Within r²SCAN molecular dynamics, the recoil ejection of Al from the surface of fluorinated α-Al2O3 (0001) with terminal and bridging F coverages of 5.1 and 5.1 nm⁻² (kick along the outward normal to the Al atom, which has 5 Al-O and 1 Al-F bonds to the surface and lies 3.24 Å below the highest atom, 1.37 nm² cell at 0 K, one trajectory after a recoil of 24.94 eV) is found to have an atomic-sphere-projected spin magnetic moment of the aluminum at 33.89 fs into the trajectory of 0.29 μ_B, an atomic-sphere-projected spin magnetic moment of the aluminum at 39.78 fs into the trajectory of 0.09 μ_B, an atomic-sphere-projected spin magnetic moment of the aluminum at 47.28 fs into the trajectory of 0.00 μ_B, an atomic-sphere-projected spin magnetic moment of the aluminum at 55.07 fs into the trajectory of 0.00 μ_B, an atomic-sphere-projected spin magnetic moment of the aluminum at 61.79 fs into the trajectory of 0.00 μ_B and an atomic-sphere-projected spin magnetic moment of the aluminum at 70.11 fs into the trajectory of 0.00 μ_B.